## Cs2SrZn2Se4 (space group C2/m)
MACE-MPA-0+D3(BJ) (machine-learned potential) results
bulk modulus: 27 GPa